{"compound": "La2Ni4AuSb3", "space_group": "P-4m2", "method": "vdW-DF2", "N(E) within ~0.4 eV of EF [states/eV per atom]": 0.598}
{"compound": "NiAs-type AlP(11-20)", "space_group": "P63/mmc", "system": "7.2 Å film", "method": "OFR2", "N(E) within ~0.4 eV of EF [states/eV per atom]": 0.256}